ZrTi3Co2 [Cmcm]; r2SCAN; magnetization 0.003 T; spin polarisation at the Fermi level 16 %
CaNi2O4 [P2/c]; r2SCAN+U; magnetization 0.15 T
C4H12Cl2CuN20 [P4nc]; r2SCAN+rVV10; magnetization 0.030 T
Ce6Ni6P17 [I-43m]; r2SCAN; magnetization 0.043 T; spin polarisation at the Fermi level 22 %
Tl3AmS3 [P21/m]; r2SCAN+rVV10; magnetization 0.34 T; spin polarisation at the Fermi level 100 %
YFePt6 [P4/mmm]; r2SCAN; magnetization 0.47 T; spin polarisation at the Fermi level -4 %
CuMg2Nb2O8 [C2/c]; r2SCAN+U; magnetization 0.081 T
PbHgNpCl6 [P-31c]; r2SCAN+rVV10; magnetization 0.11 T
NaNi2H3S2O10 [C2/m]; r2SCAN+U; magnetization 0.26 T
NiGeTaO6 [P42nm]; r2SCAN+U; magnetization 0.13 T
K3Cu2VCl9 [P-3m1]; r2SCAN+U; magnetization 0.10 T; spin polarisation at the Fermi level -100 %
Zr6RuCl15 [Im-3m]; r2SCAN+rVV10; magnetization 0.021 T; spin polarisation at the Fermi level -88 %
Ti4NbS8 [R-3m]; r2SCAN; magnetization 0.022 T; spin polarisation at the Fermi level 33 %
Bi2MgRhO6 [P21/c]; r2SCAN; magnetization 0.095 T; spin polarisation at the Fermi level -85 %
KMn5Cl12 [P21/m]; r2SCAN+U+rVV10; magnetization 0.65 T; spin polarisation at the Fermi level 100 %
Cu(SeO2)2(AsF6)2 [C2]; r2SCAN; magnetization 0.039 T